Calculated properties

Cd2V2O7 (cadmium vanadium oxide) in Fd-3m, cubic | HSE06 | computed band gap 2.40 eV
BiBrCl6 in C2 | vdW-DF3-opt2 | volume 30.9 Å³ per atom
Co5Ir3P4 (cobalt iridium phosphide) in P-4m2, tetragonal, (0 0 1) facet | RPBE | adsorption energy of N by RPBE -0.49 eV
AlGaPSe in R3m, rhombohedral, (0001) facet | r2SCAN+rVV10 | ionisation energy by the slab's functional 4.74 eV | electron affinity by the slab's functional 3.23 eV